Formula & Symmetry & System & Functional & Remark & Result \\
\hline
Ba$_{2}$H$_{2}$Se & P-3m1, no. 164 & - & hybrid DFT (HSE06) & - & calculated smallest direct gap 3.319 eV; directionally averaged hole effective mass (harmonic mean) 0.659 m0; shear modulus (VRH average) 19.60 GPa; Young's modulus (Voigt–Reuss–Hill average) 48.96 GPa; elastic constant C$_{11}$ 55.53 GPa; elastic constant C$_{12}$ 17.23 GPa \\
Br2Cl4MoRb2 & No. 139 & - & PET-OMat-S (machine-learned potential) & - & mean atomic volume 32 Å³ per atom \\
CuNiRuTa & I-4m2, no. 119 & - & MACE-MPA-0 (machine-learned potential) & - & shear modulus (VRH average) 85.49 GPa; Young's modulus (Voigt–Reuss–Hill average) 228.9 GPa; elastic constant C$_{11}$ 295.2 GPa; elastic constant C$_{12}$ 200.8 GPa; elastic constant C$_{13}$ 208.9 GPa; elastic constant C$_{33}$ 301.0 GPa \\
Al$_{3}$Ta & P4/mmm, no. 123 & - & DFT (r2SCAN) & - & bulk modulus K 120 GPa \\
Cd$_{3}$HgS$_{2}$Te$_{2}$ & P3m1, no. 156 & - & DFT (PBEsol) & - & formation energy per atom -0.4 eV/atom \\
CaGa$_{2}$Se$_{4}$ & P-42m, no. 111 & - & DFT (r2SCAN) & - & CBM effective mass 0.21 m0 \\
BaHgKSb & F-43m, no. 216 & - & vdW-DF3-opt2 & - & calculated bandgap energy 0.8 eV \\
AgBiCl$_{6}$CuK & R3, no. 146 & - & TM & doubtful: it relaxed to a cell whose proportions differ from the given one's by over 8% & formation energy per atom -1.0 eV/atom \\
Au$_{2}$GaY$_{2}$ & Cmmm, no. 65 & - & DFT (LDA) & without LO-TO splitting & highest Γ-point phonon frequency 203 1/cm \\
Ag$_{8}$W & I4/mmm, no. 139 & - & DFT (r2SCAN) & without LO-TO splitting & highest Γ-point phonon frequency 155 1/cm \\
BrClH$_{2}$O$_{2}$PbSr & Cm, no. 8 & - & AM05 & - & calculated bandgap energy 3.3 eV \\
Ag$_{2}$I$_{6}$InY & R3, no. 146 & - & DFT (r2SCAN) & - & formation energy per atom -1.0 eV/atom \\
Ni$_{2}$W & Cmcm, no. 63 & - & WC & - & calculated bandgap energy 0.0 eV \\
KAuO2 & C2/m & - & DFT (PBEsol) & doubtful: two programs disagree under PBEsol & formation energy per atom -0.9 eV/atom \\
Tl4Pt2S2TeSe & Cm & - & PET-OMAD-S (machine-learned potential) & without LO-TO splitting & highest Γ-point phonon frequency 306 1/cm \\
Cs$_{2}$Ge$_{2}$O$_{3}$ & R-3m, no. 166 & - & GAM & - & min. optical phonon freq. at Γ (imag. as negative) -32.47 1/cm \\
SiZn$_{2}$Zr & P4/mmm, no. 123 & - & DFT (PBEsol) & - & Debye temperature (elastic) 439.4 K \\
Ba$_{2}$LaO$_{6}$Sb & Fm-3m, no. 225 & - & SCAN+rVV10 & - & formation energy per atom -3.0 eV/atom \\
Al$_{6}$Ir$_{4}$NbTa & I4/mmm, no. 139 & - & optPBE-vdW & - & calculated bandgap energy 0.0 eV \\
AuCuMgZn & F-43m, no. 216 & - & SCAN+rVV10 & - & D(E) averaged from about 0.2 eV below to about 0.2 eV above E$_{F}$ 0.252 states/eV per atom; ⟨v$_{F}$⟩ 12.96 10⁵ m/s \\
A15 V3Ga & Pm-3n & - & MACE-MPA-0 (machine-learned potential) & - & formation energy per atom -0.2 eV/atom \\
AgCaIn & I4/mmm, no. 139 & - & rMS-RPBEl & - & mean atomic volume 27 Å³ per atom \\
B$_{2}$Ba$_{2}$CaSSe$_{5}$ & P1, no. 1 & - & hybrid DFT (HSE06) & - & mass density 4.236 g/cc; average nearest-neighbor distance ⟨d$_{NN}$⟩ 2.253 Å; lattice parameter a 6.820 Å; lattice parameter b 6.870 Å; c lattice constant 8.293 Å; average S nearest-neighbor distance 1.805 Å \\
Ti2Pt2Ni2InAl & P-4m2 & -1% uniaxial strain along [001] & rev-vdW-DF2 & - & D(E) averaged from about 0.2 eV below to about 0.2 eV above E$_{F}$ 0.793 states/eV per atom \\
YZn3Al4 & P4/mmm & - & DFT (r2SCAN) & - & mass density 4.559 g/cc; average nearest-neighbor distance ⟨d$_{NN}$⟩ 2.574 Å; lattice parameter a 4.220 Å; c lattice constant 8.035 Å; average distance from the Y site to its 16 nearest neighbors 3.268 Å \\
Ge$_{3}$Sn & P-4m2, no. 115 & - & DFT (PBEsol) & - & D(E) averaged from about 0.2 eV below to about 0.2 eV above E$_{F}$ 0.057 states/eV per atom \\
AlTiTa & P4/nmm & - & hybrid DFT (HSE06) & doubtful: it includes the strain energy of another functional's geometry & formation energy per atom -0.1 eV/atom \\
Hg$_{2}$S$_{3}$Zn & Cc, no. 9 & - & DFT (r2SCAN) & - & average distance from the Zn site to its 4 nearest neighbors 2.342 Å \\
CoSe$_{2}$Zr$_{6}$ & P-62m, no. 189 & - & mBEEF & - & D(E) averaged from about 0.2 eV below to about 0.2 eV above E$_{F}$ 0.572 states/eV per atom \\
H$_{6}$RuSr$_{2}$ & Fm-3m, no. 225 & - & DFT (PBEsol) & - & calculated smallest direct gap 2.209 eV \\
SrAg3Ga2 & P6/mmm & - & DFT (r2SCAN) & - & mass density 7.308 g/cc; average nearest-neighbor distance ⟨d$_{NN}$⟩ 2.830 Å; lattice parameter a 5.789 Å; c lattice constant 4.311 Å; average distance from the Ag site to its 8 nearest neighbors 2.811 Å \\
In4As2NP & Cm & at 1 GPa & DFT (r2SCAN) & - & mean atomic volume 24 Å³ per atom \\